{"compound": "rhombohedral PtMg2Sr", "space_group": "No. 160", "system": "Fe_Pt, on 1 of 8 sublattice sites", "method": "DFT (PBEsol)", "D(E) averaged from about 0.4 eV below to about 0.4 eV above E_F [states/eV per atom]": 0.641, "spin polarization near the Fermi level [%]": -11.97, "total spin moment per cell [Bohr magnetons]": 1.994, "largest local spin magnetic moment μ_spin [Bohr magnetons]": 2.413}
{"compound": "Ag8Ge", "system": "slab model of the (100) surface, roughly 9 Å in thickness, outermost Ag sites occupied by Zn", "method": "hybrid DFT (HSE06)", "remark": "doubtful", "vacuum work function [eV]": 3.95}
{"compound": "Cu3BiTe4", "space_group": "Fmm2", "method": "DFT (r2SCAN)", "calculated E_gap [eV]": 0.00}
{"compound": "orthorhombic Li2FrAs", "space_group": "No. 59", "method": "BLYP", "remark": "without LO-TO splitting", "highest-frequency Γ mode without LO–TO splitting [cm-1]": 408}
{"compound": "rhombohedral ULi6O6(10-11)", "space_group": "No. 166", "system": "d_slab = 5.2 Å", "method": "DFT (r2SCAN)", "calculated E_gap [eV]": 2.40}
{"compound": "Hg2Zn4SeTe5", "space_group": "Cm", "system": "neutral Te-on-Hg antisite (next to 2 Se and 2 Te), 36-atom cell, from the pure elements", "method": "hybrid DFT (HSE06)", "remark": "doubtful: it includes the strain energy of another functional's geometry", "E_f [eV]": 1.99}
{"compound": "tetragonal SnInZn2Ba(100)", "space_group": "No. 129", "system": "d_slab = 7.0 Å", "method": "PET-OMAD-S (machine-learned potential)", "specific surface energy [J m⁻²]": 0.67}
{"compound": "trigonal Rh3Mn2Sb(10-10)", "space_group": "No. 164", "system": "d_slab = 11.3 Å", "method": "DFT (PBEsol)", "mean nearest-neighbour (NN) spacing [Å]": 2.535, "film thickness t from the outermost nuclear positions [Å]": 9.867, "minimum interatomic distance [Å]": 2.403}